Calculated properties

ordered Sn₁.₅Ge₁.₅N₄ [P-6, hexagonal] / DFT-PBEsol / computed maximum gap around the Fermi energy: 0.741 eV / computed highest occupied to lowest unoccupied eigenvalue gap: 0.741 eV
ordered SnS₁.₇₅Se₀.₂₅ [Pm, monoclinic], sheet, 1-layer slab / PET-MAD-S 1.6+D3(BJ) (machine-learned potential) / cleavage energy: 0.29 J m-2
ordered K₀.₅Rb₁.₅NiO₂ [Amm2, orthorhombic] / DFT-PBE / volume: 23.0 A^3/atom
24R-SiC [R3m], In substituting for Si (site 7 of 8), 12.5% In / RPBE / computed highest occupied to lowest unoccupied eigenvalue gap: 0.000 eV
In3 N4 Tl1 [P3m1, trigonal], substitutional Cd impurity at the In site (site 2 of 3), 1/12 substitution / DFT-PBEsol (remark: doubtful) / total magnetic moment per cell: 0.226 μ_B / largest single-site spin moment (m_max): 0.036 μ_B
F2 Pb1(001) slab [P4₁2₁2, tetragonal], thickness t = 8.0 Å / HSE06@PBE / EA: 1.74 eV
GaAlSbAs [Pm] / DFT (r2SCAN) / harmonic average of the effective mass of holes over crystal directions: 0.118 m0
Li1 Nb1 S3(11-20) slab [R-3, rhombohedral], thickness t = 12.3 Å / HSE06@PBE / EA: 4.76 eV